GGA-PBE predicts that K4SnS4 (P-43m) (+1.5% biaxial strain in the (001) plane) has a volume of 32.3 Å³ per atom.